DFT results

## Pd₁₂In₃Sb in P4/mmm, neutral antisite antimony on the indium sublattice (SbIn) (site 1 of 2), 32-atom cell, μi = μi(pure element)
PBEsol results
defect formation energy: -0.23 eV

## Zr3NbN3 in Cmcm, (001) surface, 11.5 Å film
r2SCAN results
density of states within about 0.2 eV of the Fermi level: 0.525 states/eV per atom